cubic ordered CdSe0.25S0.75 [P-43m] / r²SCAN / volume: 26 Å³/atom
hexagonal Pd7B3 [P6_3mc], (10-10) face / GGA-PBEsol / surface energy σ: 1.8 J/m2
hexagonal Ti3Ir2In3 [P-62m], (10-10) face / r²SCAN / surface energy σ: 1.6 J/m2
cubic Pt2In2O7 [Fd-3m] / a search for hops corrected in HSE06 (with a learned potential, which alone relaxed some or all structures) / lowest barrier to long-range interstitial Cu migration with the HSE06 hybrid functional: 1.98 eV